| Crystal | Space group | Theory | Splitting between the spin-up and spin-down conduction band minima [eV] | Energy separation to the next conduction band at the CBM [eV] | Minimum splitting between the top two valence bands near the VBM [eV] | Smallest principal effective mass of holes [m_0] | Hole effective mass in the heaviest direction [m_0] | Splitting between the spin-up and spin-down valence band maxima [eV] |
|---|---|---|---|---|---|---|---|---|
| Ta9VO25 | I-4 | a calculation of effective masses (r2SCAN on HSE06's structure, without spin-orbit coupling) | 0.00 | 0.17 | 0.00 | 4.89 | 6.10 | 0.00 |
| LiMg2GeO3N | Pmn21 | a calculation of effective masses (r2SCAN on HSE06's structure, without spin-orbit coupling) | 0.00 | 3.12 | 0.00 | 4.38 | 16.34 | 0.00 |